Simulation summary

rhombohedral HfMoC2 (space group R3m, rhombohedral); r²SCAN; formation energy -0.53 eV per atom
monoclinic Zr5Ti7O24 (space group Pc, monoclinic); r²SCAN; density ρ 5.05 g/cm3; formation energy ΔE_cp relative to the most competing phases 13 meV per atom; E_coh 7.08 eV per atom
Ac2ScAlO6 (space group R-3); HSE06; computed E_gap 5.77 eV
RuSeS (space group Pmn21), (110) surface; r²SCAN; ionization potential (IP) 4.82 eV
Li2AgSb (space group Cmcm), neutral Ag vacancy; r²SCAN+rVV10; vacancy-induced change in total magnetic moment 0.00 μB
tetragonal LiAgAlBS4 (space group I-4, tetragonal); r²SCAN; formation energy -0.90 eV per atom
trigonal ZnMnTeO6 (space group P312, trigonal); r²SCAN; modulus of rigidity (G) 66 GPa; elastic modulus 174 GPa
orthorhombic Ni4GeO6 (space group Pmma, orthorhombic); r²SCAN+U; bulk modulus 179 GPa
tetragonal Ti4Ni15Sb (space group P4/m, tetragonal), C_i; r²SCAN; binding energy of a single interstitial C atom -1.25 eV; lattice volume expansion due to a single carbon interstitial 8.6 Å^3; Δμ_tot of the cell upon incorporation of a single C atom 0.00 μB
rhombohedral NaInSe2(10-14) surface (space group R-3m, rhombohedral); r²SCAN; surface energy γ 0.27 J m-2
tetragonal CsIn4As3Se2 (space group P-4m2, tetragonal); DD-r²SCANH with spin-orbit coupling; computed E_gap 1.10 eV
tetragonal In3AlN4 (space group I-42m, tetragonal); HSE06; computed minimum direct band gap 1.51 eV; computed E_gap with SO coupling 1.50 eV